{"compound": "gas-phase dissociative ionization e⁻ + Zr(NMe2)2(OH) → Zr(NMe2)2 + OH⁺ + 2 e⁻", "method": "r2SCAN-D4//ωB97X-D3(BJ)", "remark": "not checked against measurements; a ground state's spin is unsure", "thermochemical threshold energy at 0 K [eV]": 18.51}
{"compound": "dissociative ionization of gaseous WCl5(C2H4) into WCl4(C2H4) + Cl⁺ + 2 e⁻ by electron impact", "method": "B2GP-PLYP-D3(BJ)//ωB97X-D3(BJ)", "remark": "not checked against measurements; a ground state's spin is unsure", "thermochemical threshold energy at 0 K [eV]": 15.41}
{"compound": "gas-phase dissociative electron attachment e⁻ + InMe2(CH2Ph) → InMe(CH2Ph) + CH3⁻", "method": "PBE0-D3(BJ)//ωB97X-D3(BJ)", "remark": "not checked against measurements", "thermochemical threshold energy at 0 K [eV]": 2.60}
{"compound": "gas-phase dissociative electron attachment e⁻ + ZnH(OSiMe3) → Zn(OSiMe3)⁻ + H", "method": "r2SCAN-D4//ωB97X-D3(BJ)", "remark": "not checked against measurements", "thermochemical threshold energy at 0 K [eV]": 1.56}
{"compound": "the gas-phase dissociative ionization e⁻ + ReO(OMe) → Re(OMe)⁺ + O + 2 e⁻", "method": "ωB97M-V//ωB97X-D3(BJ)", "remark": "not checked against measurements", "thermochemical threshold energy at 0 K [eV]": 14.34}
{"compound": "the gas-phase dissociative electron attachment e⁻ + SiEt(NMe2)2 → SiEt(NMe2)⁻ + NMe2", "method": "PBE0-D3(BJ)//ωB97X-D3(BJ)", "remark": "not checked against measurements", "thermochemical threshold energy at 0 K [eV]": 2.27}
{"compound": "gas-phase ion-pair formation e⁻ + Hf(NMe2)(OH)2 → Hf(NMe2)(OH)⁺ + OH⁻ + e⁻", "method": "r2SCAN-D4//ωB97X-D3(BJ)", "remark": "not checked against measurements", "thermochemical threshold energy at 0 K [eV]": 9.89}
{"compound": "gas-phase dissociative electron attachment e⁻ + HfCpH3 → HfCpH2 + H⁻", "method": "PBE0-D3(BJ)//ωB97X-D3(BJ)", "remark": "not checked against measurements", "thermochemical threshold energy at 0 K [eV]": 2.64}
{"compound": "the gas-phase dissociative electron attachment e⁻ + OsO3 → OsO2 + O⁻", "method": "CCSD(T)//ωB97X-D3(BJ)", "remark": "not checked against measurements; some of this molecule's thresholds have a large triples correction", "thermochemical threshold energy at 0 K [eV]": 4.81}
{"compound": "GeBr3⁻ formation by electron attachment to gas-phase GeBr4 with loss of a neutral bromine atom", "method": "PBE0-D3(BJ)//ωB97X-D3(BJ)", "remark": "not checked against measurements", "thermochemical threshold energy at 0 K [eV]": -0.71}
{"compound": "gas-phase dissociative electron attachment e⁻ + HCOOMe → CH2OCHO + H⁻", "system": "parent molecule: methyl formate", "method": "ωB97M-V//ωB97X-D3(BJ)", "remark": "not checked against measurements", "thermochemical threshold energy at 0 K [eV]": 3.43}
{"compound": "gas-phase EI fragmentation GaH2Cl + e⁻ → [GaHCl]⁺ + H + 2e⁻", "method": "r2SCAN-D4//ωB97X-D3(BJ)", "remark": "not checked against measurements", "thermochemical threshold energy at 0 K [eV]": 10.87}
{"compound": "electron-impact fragmentation of MoO2Cl(NH2) gas into the anion MoO2Cl⁻ and the cation NH2⁺", "method": "B2GP-PLYP-D3(BJ)//ωB97X-D3(BJ)", "remark": "not checked against measurements; a ground state's spin is unsure", "thermochemical threshold energy at 0 K [eV]": 12.83}
{"compound": "gas-phase dissociative electron attachment e⁻ + NbO(OMe)2 → NbO(OMe)⁻ + OCH3", "method": "ωB97M-V//ωB97X-D3(BJ)", "remark": "not checked against measurements; a ground state's spin is unsure", "thermochemical threshold energy at 0 K [eV]": 3.79}
{"compound": "the gas-phase dissociative ionization e⁻ + BF3(OH2) → BF2(OH2) + F⁺ + 2 e⁻", "method": "ωB97M-V//ωB97X-D3(BJ)", "remark": "not checked against measurements", "thermochemical threshold energy at 0 K [eV]": 24.87}
{"compound": "gas-phase dissociative electron attachment e⁻ + SnCl3(OEt) → SnCl2(OEt)⁻ + Cl", "method": "ωB97M-V//ωB97X-D3(BJ)", "remark": "not checked against measurements", "thermochemical threshold energy at 0 K [eV]": -0.22}
{"compound": "AlH2⁺ + H2O + 2e⁻ channel in electron ionization of gas-phase AlH2(OH2)", "method": "ωB97M-V//ωB97X-D3(BJ)", "remark": "not checked against measurements", "thermochemical threshold energy at 0 K [eV]": 7.55}
{"compound": "the gas-phase dissociative electron attachment e⁻ + Zr(allyl)Cl3 → Zr(allyl)Cl2 + Cl⁻", "method": "ωB97M-V//ωB97X-D3(BJ)", "remark": "not checked against measurements", "thermochemical threshold energy at 0 K [eV]": 0.84}
{"compound": "gas-phase ion-pair formation e⁻ + SnCl3(OiPr) → SnCl3⁻ + OiPr⁺ (rearranged) + e⁻", "method": "PBE0-D3(BJ)//ωB97X-D3(BJ)", "remark": "not checked against measurements", "thermochemical threshold energy at 0 K [eV]": 4.62}
{"compound": "gas-phase dissociative ionization e⁻ + Si(NMe2)(OH) → Si(OH) + NMe2⁺ + 2 e⁻", "method": "CCSD(T)//ωB97X-D3(BJ)", "remark": "not checked against measurements; a ground state's spin is unsure; the ion is taken intact, though it has a lower isomer", "thermochemical threshold energy at 0 K [eV]": 13.00}
{"compound": "the gas-phase ion-pair formation e⁻ + HfFCl3 → HfFCl2⁺ + Cl⁻ + e⁻", "method": "CCSD(T)//ωB97X-D3(BJ)", "remark": "not checked against measurements", "thermochemical threshold energy at 0 K [eV]": 9.59}
{"compound": "the gas-phase dissociative electron attachment e⁻ + AlOBr → AlBr + O⁻", "method": "PBE0-D3(BJ)//ωB97X-D3(BJ)", "remark": "not checked against measurements", "thermochemical threshold energy at 0 K [eV]": 2.81}
{"compound": "gas-phase dissociative ionization e⁻ + NiF(dmap) → NiF + dmap⁺ (rearranged) + 2 e⁻", "system": "dmap: 1-dimethylamino-2-propoxo", "method": "r2SCAN-D4//ωB97X-D3(BJ)", "remark": "not checked against measurements; an electronic state is unsure", "thermochemical threshold energy at 0 K [eV]": 9.83}
{"compound": "gas-phase dissociative ionization e⁻ + TaCl(OMe) → TaCl + OCH3⁺ (rearranged) + 2 e⁻", "method": "ωB97M-V//ωB97X-D3(BJ)", "remark": "not checked against measurements; a ground state's spin is unsure; spin-contaminated", "thermochemical threshold energy at 0 K [eV]": 12.53}